First-principles data

Crystal	Space group	Case	Theory	Remark	Result
monoclinic As2Se3	P21/c	Si on As's site, on the 4e site with 3 Se neighbours at a mean 2.42 Å	r2SCAN+rVV10	-	unpaired electrons (charge +1) 0.0; unpaired electrons (charge 0) 1; unpaired electrons (charge -1) 0.0; local moment on the Si atom (charge 0, in its PAW sphere) 0.22 μB
B-tantalum pentoxide	C2/c, No. 15	Y_Ta	DFT-r2SCAN	-	unpaired electrons (charge 0) 0.0; unpaired electrons (charge -1) 1; unpaired electrons (charge -2) 0.0
alpha-silicon nitride	-	B_Si, substitutional on Wyckoff letter c (multiplicity 6), nitrogen coordination number 4, mean neighbour distance 1.73 Å	DFT-r2SCAN	the spin is unsure	unpaired electrons (charge +1) 2; unpaired electrons (charge 0) 1; unpaired electrons (charge -1) 0.0
monoclinic hafnium oxide	-	Nb_Hf	DFT-r2SCAN	the spin is unsure	unpaired electrons (charge +1) 0.0; unpaired electrons (charge 0) 1; unpaired electrons (charge -1) 2; unpaired electrons (charge -2) 1; local moment on the Nb atom (charge 0, in its PAW sphere) 0.75 μB; local moment on the Nb atom (charge -1, in its PAW sphere) 1.40 μB
2H-molybdenum diselenide	-	C_Mo	r2SCAN+rVV10	the spin is unsure	unpaired electrons (charge +1) 1; unpaired electrons (charge -1) 1; unpaired electrons (charge -2) 0.0; local moment on the C atom (charge +1, in its PAW sphere) 0.00 μB; local moment on the C atom (charge -1, in its PAW sphere) 0.01 μB
zinc blende silicon carbide	-	Re_C	DFT-r2SCAN	the spin is unsure	unpaired electrons (charge +3) 0.0; unpaired electrons (charge +2) 1; unpaired electrons (charge +1) 2; unpaired electrons (charge 0) 1; local moment on the Re atom (charge +2, in its PAW sphere) 0.60 μB; local moment on the Re atom (charge +1, in its PAW sphere) 1.20 μB
carbon	Fd-3m, No. 227	Zn_C	DFT-r2SCAN	the spin is unsure	unpaired electrons (charge 0) 2; unpaired electrons (charge -1) 1; unpaired electrons (charge -2) 0.0; local moment on the Zn atom (charge 0, in its PAW sphere) 0.36 μB; local moment on the Zn atom (charge -1, in its PAW sphere) 0.19 μB
ZnInGaO4	R3m	interstitial Si	DFT-r2SCAN	the spin is unsure; a lower state may be missing	unpaired electrons (charge +2) 0.0
magnesium oxide	Fm-3m, No. 225	As_O	DFT-r2SCAN	the spin is unsure	unpaired electrons (charge -1) 0.0; local moment on the As atom (charge +4, in its PAW sphere) 0.33 μB; local moment on the As atom (charge +2, in its PAW sphere) 1.07 μB; local moment on the As atom (charge +1, in its PAW sphere) 0.73 μB; local moment on the As atom (charge 0, in its PAW sphere) 0.37 μB
c-silicon	-	Cr_i	DFT-r2SCAN	a lower state may be missing	unpaired electrons (charge +1) 5; unpaired electrons (charge 0) 4; local moment on the Cr atom (charge +1, in its PAW sphere) 3.31 μB; local moment on the Cr atom (charge 0, in its PAW sphere) 3.03 μB
orthorhombic yttrium fluoride	Pnma, No. 62	Sn_Y	DFT-r2SCAN	-	unpaired electrons (charge +1) 0.0; unpaired electrons (charge -1) 0.0; unpaired electrons (charge -2) 1; unpaired electrons (charge -3) 0.0; local moment on the Sn atom (charge -2, in its PAW sphere) 0.37 μB
zinc-blende AlP	F-43m	interstitial As	DFT-r2SCAN	the spin is unsure; a lower state may be missing	unpaired electrons (charge +1) 0.0; unpaired electrons (charge 0) 1; unpaired electrons (charge -1) 0.0; local moment on the As atom (charge 0, in its PAW sphere) 0.19 μB
2H-MoS2	P63/mmc	interstitial As	r2SCAN+rVV10	the spin is unsure; a lower state may be missing	unpaired electrons (charge +3) 0.0; unpaired electrons (charge +2) 1; unpaired electrons (charge +1) 2; unpaired electrons (charge -1) 0.0; local moment on the As atom (charge +2, in its PAW sphere) 0.26 μB; local moment on the As atom (charge +1, in its PAW sphere) 0.43 μB
cristobalite-like germanium diselenide	I-42d, No. 122	As_Ge	r2SCAN+rVV10	-	unpaired electrons (charge +1) 0.0; unpaired electrons (charge 0) 1; unpaired electrons (charge -1) 0.0; local moment on the As atom (charge 0, in its PAW sphere) 0.09 μB
ordered Hf0.5Zr0.5O2	Cmmm, No. 65	C_Zr	DFT-r2SCAN	-	unpaired electrons (charge +4) 0.0; unpaired electrons (charge +1) 1; unpaired electrons (charge 0) 0.0; unpaired electrons (charge -2) 0.0
ceria (CeO2)	Fm-3m, No. 225	Si_i	DFT-r2SCAN	a lower state may be missing	unpaired electrons (charge +4) 0.0; unpaired electrons (charge +3) 1